With DFT (r2SCAN), we obtain for MgNiIrIn in F-43m a reflectance at 450 nm of 49 %, a reflectance at 550 nm of 57 %, a reflectance at 633 nm of 59 % and a reflectance at 650 nm of 60 %. With DFT (r2SCAN), we obtain for Ag2O7Ta2 in Fd-3m a reflectance at 450 nm of 12 %, a reflectance at 550 nm of 9 %, a reflectance at 633 nm of 8 % and a reflectance at 650 nm of 13 %.